Simulation summary

Calculations on the gas-phase ligand exchange NbH3Cp2 + Al(CH3)3 → NbH3(CH3)Cp + Al(CH3)2Cp with ωB97M-V//ωB97X-D3(BJ) (remark: not checked against measurements; one step's saddle wasn't found in DFT) yield a transition-state enthalpy at 298 K (relative to the separated reactants, singlet path, step 1 of 2) of 148.4 kJ/mol.
With r²SCAN+rVV10, we obtain for the 6-cation-layer free-standing (10-10) slab of hexagonal wurtzite ZnO (P63mc) (2×1 cell, bare, 1 Ga on Zn sites and 1 N on O sites per 34 Å² cell, dopants in the outermost cation layer) (remark: this method missed its lab check) a segregation energy from the film's middle (negative if favorable) of -0.735 eV per Ga.
With HSE06 on r²SCAN geometries, we obtain for Zn<sub>2</sub>SnO<sub>4</sub> (P<sub>4122</sub>) with 6.25% of the Zn sites occupied by Ge (1.5×10²¹ cm⁻³) (ordered neutral dopants, site CN = 4 (O neighbors), undoped-host lattice (r2SCAN), site sym. 2, w/o SOC) (remark: not checked against measurements; another form is close in energy, and other methods may prefer it; the conduction band edge is ill-defined) a shift on doping of the lowest level into which the conduction band edge splits of -1.378 eV, a spectral weight of the lowest level into which the conduction band edge splits of 47 %, a shift on doping of the second-lowest level into which the conduction band edge splits of 0.744 eV and a spectral weight of the second-lowest level into which the conduction band edge splits of 52 %.
Calculations on thermal ALD of Cu on Cu(111) from Cu(dmap)2, then AlH3(N(CH3)3) (doses: 10 Pa for 2 s then 100 Pa for 10 s, with 5 s purges, dmap: 1-dimethylamino-2-propoxide) with a mean-field microkinetic model on r²SCAN+rVV10//rev-vdW-DF2 (worse than guessing on published processes) (remark: this model missed its lab check; deposition by the precursor itself is probably false at low temperatures; the precursor already loosens a ligand as it lands; the model has no sink for the precursor's carbon, so any that stays limits growth; unlimited, CVD-like growth from an endless supply of gas, off the film's composition, with solid Cu3Al favoured; the co-reactant alone keeps depositing its own metal) yield a net Cu growth per cycle (100 °C) of 360 atoms/nm².
Calculations on an In atom (bonded to 5 O; 3.79 Å from the defect) at interstitial H (charge -1; as H on metal; nearest metals In at 1.9 Å, In at 1.9 Å, Zn at 2.3 Å, In at 2.7 Å and Ga at 3.3 Å) in amorphous In-Ga-Zn-O (In:Ga:Zn = 3:2:1) with DFT-r2SCAN (remark: not checked against measurements; a learned potential made the glass; usually not the lowest form at this charge; without the cell's charged background, about 0.2 eV higher per unit of positive charge; with the core hole its sign may differ) yield an initial-state In 1s binding-energy shift (relative to its element's mean in the defect-free film) of 0.06 eV and an initial-state In 1s binding-energy shift (relative to the same atom without the defect) of -0.18 eV.
With RPBE//rev-vdW-DF2, we obtain for the reaction Ti(N(CH3)2)3(Cp)* → Ti(CH3NCH2)(N(CH3)2)2(Cp)* + H* on Si-terminated C54-TiSi2(111) precovered with 3.3 N(CH3)2 per nm² (1.82 nm² of surface per periodic cell) (remark: the surface itself rearranges; the reactant is unbound in this method, so this means little) an activation barrier from the adsorbed reactant of 1.71 eV.
With RPBE, we obtain for diffusion of the interstitial F along the Σ9 (221)[1-10] symmetric tilt grain boundary in CsCl-type NiAl (remark: not checked against measurements) a migration barrier (along [1-10]) of 0.66 eV, a migration barrier (along [11-4]) of 2.16 eV, a migration barrier in the easiest direction minus the bulk's of 0.35 eV and a migration barrier in the easiest direction minus the bulk's, plus the segregation energy of -1.76 eV.
Calculations on the La<sub>Hf</sub>–Mg<sub>Hf</sub> center in HZO (Pc) (ordered alloy, lowest-energy configuration for each charge state) with DFT-HSE06 (remark: the pair may not be bound; not checked against measurements) yield a relaxation volume (charge -3, Fermi level at the valence band top) of 16.2 Å³, a relaxation volume (charge -3, Fermi level at the conduction band bottom) of 11.0 Å³, a slope of the formation energy with tensile biaxial strain in the (001) plane (charge -3, Fermi level at the valence band top) of -264 meV/% and a slope of the formation energy with tensile strain under uniaxial stress along [100] (charge -3, Fermi level at the valence band top) of -2 meV/%.
Calculations on the aqueous Ga(OH)<sub>2</sub>(H<sub>2</sub>O)-AsH<sub>2</sub> + OH⁻ reaction (Ga–As cleavage, GaAs cluster model) (1 M etchant, no further explicit water, hydrolysis) with ωB97M-V/C-PCM//B3LYP-D4 (remark: this method missed its lab check; the change with temperature is unreliable; the metal has fewer neighbors than in many solids, so may react far more easily than its film; the metal may hold too few waters; with so few waters the barrier may be far off; ωB97M-V's barriers on metals are below measured ones) yield a log10 of the Eyring rate per bond in s⁻¹ (80 °C, 1 mol/L of etchant) of -0.8.
Calculations on SiHCl<sub>3</sub> adsorbed on a MnP-type RhSi(011) slab (axes b < a < c), Si-terminated and precovered with 12.6 Si per nm² (1.58 nm² of surface per periodic cell) with RPBE//rev-vdW-DF2 (remark: the same calculation in rev-vdW-DF2 missed its lab check on clean surfaces; the search may have missed a lower arrangement of the layer) yield an adsorption energy (negative if bound) of 0.24 eV.
With r²SCAN+rVV10, we obtain for a single titanium atom on the (100) face of tantalum a distance to the nearest Ta atom (at its lowest site) of 2.76 Å, a height above the clean surface's outermost atom (at its lowest site) of 1.65 Å, a Bader charge (at its lowest site) of 0.34 e and a magnitude of its Hirshfeld spin moment (at its lowest site) of 1.65 μB.
Calculations on the band of the C-H stretch of CH bonded to two C (4 modes per cell) at the reacting site after the step RuCp2 → Ru(C5H5)* + C5H5* on clean Al(111) surface (cell covering 1.1 square nanometres) with rev-vdW-DF2 (remark: the product may have lower forms) yield a mean length of the stretching bonds of 1.091 Å.
With HSE06 on r²SCAN geometries, we obtain for bulk AlN (P63mc) in which tin occupies 6.25% of the aluminum positions (impurity density 3.0×10²¹ cm⁻³) (regularly spaced neutral dopants, constrained to the pristine r2SCAN cell, no SO coupling) (remark: not checked against measurements) a computed mean energy of the majority-spin impurity band in the gap (above the valence band edge) of 4.06 eV, a computed bottom of the majority-spin impurity band in the gap (above the valence band edge) of 3.38 eV, a computed top of the majority-spin impurity band in the gap (above the valence band edge) of 4.37 eV, a filling of the majority-spin impurity band in the gap of 100 %, a share on Sn of the majority-spin impurity band in the gap of 33 % and a share on Sn's neighbors of the majority-spin impurity band in the gap of 53 %.
Calculations on an O atom (neighbours Ga at 1.82 Å (which has 4 O), Zn at 2.07 Å (4 O), Zn at 2.15 Å (5 O), In at 2.22 Å (5 O); 3.13 Å from the defect) at an O vacancy holding one H (charge -1; as H on metal; the missing O was bonded to 2 Ga and 2 Zn; nearest metals Ga at 1.8 Å, Zn at 2.2 Å, Ga at 2.4 Å, Zn at 3.3 Å and Ga at 3.6 Å) in amorphous In-Ga-Zn-O (In:Ga:Zn = 1:3:2) with DFT-r2SCAN (remark: not checked against measurements; a learned potential made the glass; metals trap two of the electrons, and in HSE06 such forms are almost never as stable as charge +1; without the cell's charged background, about 0.2 eV higher per unit of positive charge; with the core hole its sign may differ) yield an initial-state O 1s binding-energy shift (relative to its element's mean in the defect-free film) of -0.65 eV and an initial-state O 1s binding-energy shift (relative to the same atom without the defect) of -1.22 eV.
With DFT-r2SCAN, we obtain for Ga on Zn's site next to a vacancy of Zn in InGaZnO4 (P2/m) (with its cations ordered, net spin 1 μB at charge 0 and 0 μB at charge -1) (remark: one charge is never the lowest (negative U); this method missed its lab check) a transition level above valence band (0/-1) of 0.12 eV and a transition level below conduction band (0/-1) of 1.67 eV.
With harmonic transition-state theory on RPBE//rev-vdW-DF2, we obtain for the reaction Si3H8* → SiH3SiHSiH3* + H* on Ru/Si-terminated CsCl-type RuSi(110) precovered with 7.2 Cl per nm² (0.97 nm² cell) (remark: the surface itself rearranges; the layer rearranges into a higher form than its reference, and a lower one may exist; it may split as it lands; the barrier may be too high, as the path starts above the reactants' lowest state) a log10 of the forward rate constant in s⁻¹ (200 °C) of 0.3, a log10 of the forward rate constant in s⁻¹ (300 °C) of 2.6 and a log10 of the forward rate constant in s⁻¹ (400 °C) of 4.2.
With r²SCAN+rVV10//rev-vdW-DF2, we obtain for SiCl<sub>2</sub> adsorbed on Si-terminated Mo<sub>3</sub>Si(110) precovered with 14.8 F per nm² (1.35 nm² of surface per periodic cell) (remark: the same calculation in rev-vdW-DF2 missed its lab check on clean surfaces; the surface itself rearranges; the layer rearranges into a lower form than its reference; the layer has a lower arrangement that the search missed; may include a further rebuilding of the surface) an adsorption energy (negative if bound) of -1.96 eV.
Calculations on the band of the symmetric B-Cl stretch of Cl bonded to B (mixed with the Si-B stretch of B bonded to two Cl and Si; the higher in wavenumber of 2 such; one mode per cell) at the reacting site after the step BCl3(g) → BCl2* + Cl* (at two bonded surface atoms (bare Si and bare Si)) on Si(110) covered with hydrogen except at the reacting site (cell covering 1.3 square nanometres) with rev-vdW-DF2 (remark: the product may have lower forms) yield a mean length of the stretching bonds of 1.757 Å.
With DD-PBE0 on r²SCAN geometries, we obtain for Mo interstitial in a-Y<sub>2</sub>Si<sub>2</sub>O<sub>7</sub> (total charge +3, E<sub>F</sub> halfway between the band edges, sample mean over cells with the metal at each cell's lowest-energy site) (remark: not checked against measurements; a learned potential made the glass) a solution energy (against a free Mo atom) of -4.02 eV.
Calculations on *HCHO → *HCO + *H on CH<sub>2</sub>CHCH<sub>2</sub>*-precovered Rh(111), 3.0 CH<sub>2</sub>CHCH<sub>2</sub>* nm⁻² (1.01 nm² of surface per periodic cell) with RPBE//rev-vdW-DF2 (remark: any barrier to entering the layer is left out) yield an energy of the transition state relative to the gas-phase reactant of 0.09 eV.
With HSE06 ΔSCF on r²SCAN+rVV10 geometries, we obtain for an F atom (in BF2; bonded to B) of reacted BF3 (split into BF2 (on Hf and O) and F (on Hf)) on pristine (001) facet of m-HfO<sub>2</sub> (areal coverage of 0.95 per square nanometer) (remark: its lab check passed, but had no case like this; the surface is metastable, as it has a lower form; other products may be lower) a core-level F 1s binding energy (from the vacuum level of the adsorbate-free surface, calibrated to one measured line) of 691.22 eV.
With DFT-r2SCAN, we obtain for an additional N atom in a-W<sub>64</sub>B<sub>20</sub>N<sub>16</sub> (one model cell, minimum-energy site, neighbouring W atoms at 2.04, 2.08, 2.08, 2.26 and 2.32 Å) (remark: a most stable site has a host atom moved to another place, and a lower one may have been missed; a learned potential made the glass) a vibrational frequency of N in the fixed host (lowest of three modes) of 361 cm⁻¹, a vibrational frequency of N in the fixed host (middle of three modes) of 544 cm⁻¹ and a vibrational frequency of N in the fixed host (highest of three modes) of 647 cm⁻¹.
Calculations on the band of the antisymmetric Mo-Cl stretch of Cl bonded to Mo (the lower in wavenumber of 2 such; one mode per cell) at the reacting site before the step O-MoCl4* + AlEt3 → O-MoEtCl3* + AlEt2Cl (earlier: MoCl5 binds at O-H and loses Cl as HCl) on α-cristobalite SiO2(101) with 4.9 single silanols per nm² (1.6 nm² cell) with rev-vdW-DF2 (remark: not checked against measurements; less sure, as it couples to atoms that were held) yield an infrared intensity (per cell, field normal to the surface) of 5.8 km/mol.
Calculations on the gas-phase insertion Ti(N(CH3)2)2Cl2 + SiCl2 → Ti(N(CH3)2)2(SiCl3)Cl with ωB97M-V//ωB97X-D3(BJ) (remark: this method missed its lab check on transition metals' reaction enthalpies) yield a reaction enthalpy at 298 K of -84.5 kJ/mol, a Gibbs energy of reaction at 100 °C and 1 bar of -14.3 kJ/mol, a Gibbs energy of reaction at 200 °C and 1 bar of 5.5 kJ/mol, a Gibbs energy of reaction at 300 °C and 1 bar of 25.3 kJ/mol and a Gibbs energy of reaction at 400 °C and 1 bar of 45.1 kJ/mol.